According to r²SCAN, V_O + Cl near the interface of a-HfO₂ on a-In₂O₃ (2.0 Å into the amorphous HfO2 from interface 1) (remark: one site in one model; includes a wider rearrangement of the stack; the same calculation in HSE06 missed its lab check) has an E_t − E_v (+3/+1), a-In₂O₃ of 0.60 eV.